K2InHF2Se2 (space group C222_1, No. 20) by r2SCAN+rVV10 -> ρ_calc 3.90 g/cm³, atomisation energy per atom 3.52 eV/atom
Zn15Ni13Co2O30(OH)2 (space group Cm), element: Co, hole: whole by r2SCAN+U, with a whole hole -> Co K-edge position E_0 (first inflection, r2SCAN+U) 7722.6 eV, Co K-edge first peak position (r2SCAN+U) 7734.4 eV, σ_abs at the first Co K-edge peak (r2SCAN+U) 0.0613 Mb, energy of the strongest Co K-edge peak in r2SCAN+U 7734.4 eV
GaZnHgAgSe4 (space group I-4, No. 82) by r2SCAN+rVV10 -> theoretical minimum direct band gap 0.54 eV
NbZn4Li3S8 (space group P-4, No. 81) by r²SCAN -> incompressibility 48 GPa
MgNiGa2(BO3)4 (space group P-1) by HSE06 -> theoretical bandgap 1.8 eV
AlScAg2Si4O12 (space group C2, No. 5), neutral O vacancy (V_O) by HSE06 -> change in total supercell magnetisation on introducing a vacancy 0.00 μ_B
Fe35Ga2Al7Si26 (space group R-3), neutral Fe vacancy, Fe-rich by r²SCAN -> defect formation enthalpy ΔH_f 0.9 eV
TcNiCu2O4 (space group P-1, No. 2), (001) slab, on: cation by r2SCAN+U (remark: with the H2O split) -> E_ads(H2O) on a metal or metalloid ion -1.08 eV, adsorption energy difference (CO minus H2O) at a metal or metalloid cation site 0.21 eV
Al3Ba2Li3K2As6 (space group P-4m2, No. 115) by r2SCAN+rVV10 -> incompressibility 43 GPa
NiMn11P23N (space group P1, No. 1) by r²SCAN -> ρ_calc 4.75 g/cm³, ΔE vs. competing phases 100 meV atom⁻¹, atomisation energy per atom 3.77 eV/atom, electronic density of states at the Fermi level N(E_F) 0.21 per eV per atom
Ir2OsTi2Ge2 (space group I-42d, No. 122) by r²SCAN -> elastic shear modulus 99 GPa, E 259 GPa
Ti5CaO11 (space group Pnma, No. 62) by the study of doping limits (r2SCAN, against HSE06's band edges) -> n-type Fermi-level limit below E_C -0.21 eV, p-type doping limit above the VBM 1.53 eV